crystal  symmetry  functional  m_h* (harmonic average over directions) [m_e]
Hf4ZrS6Se4  P3m1  BEEF-vdW  0.333